Simulation summary

1. zinc-blende Ge0.5Si0.5, Ca substituting for Si (Ca_Si): DD-RSH-CAM d_min(Ca–Ge), q = -2 2.77 angstrom, distance of the Ca atom from the lattice site, charge -2 1.15 angstrom